Simulation summary

## Ca₃CuN₂O [P4/mmm, No. 123], +1% uniaxial strain along [001]
DFT (PBEsol) results
cell volume per atom: 15 Å^3/atom

## Mn2PdNiSb2 [R3m]
MACE-MPA-0 (machine-learned potential) results
cell volume per atom: 19 Å^3/atom